DFT results

BOC(CH₃)(CHC(CH₃)(O))_ad → acac_ad + B_ad on molybdenum (110), acac: acetylacetonate
functional: harmonic transition-state theory on rev-vdW-DF2
remark: this method missed its lab check on barriers
log10 of the forward rate constant in s⁻¹ at 200 °C: 1.7
log10 of the forward rate constant in s⁻¹ at 300 °C: 3.5
log10 of the forward rate constant in s⁻¹ at 400 °C: 4.8
log10 of the reverse rate constant in s⁻¹ at 300 °C, per site at unit coverages: 1.8

reaction Ru(EtCp)(dmpd)* → Ru(EtCp)* + dmpd* on Ru(0001) precovered with 7.5 O per nm², 1.59 nm² cell, dmpd: 2,4-dimethylpentadienyl
functional: harmonic transition-state theory on rev-vdW-DF2
remark: this method missed its lab check on clean surfaces' barriers; the path may rise further; only an estimate, as no saddle converged; may be too fast, as any rise to the separated fragments isn't counted
log10 of the forward rate constant in s⁻¹ at 200 °C: -10.2
log10 of the forward rate constant in s⁻¹ at 300 °C: -5.9
log10 of the forward rate constant in s⁻¹ at 400 °C: -2.8
log10 of the reactive sticking coefficient at 300 °C, neglecting site blocking by the layer: -11.7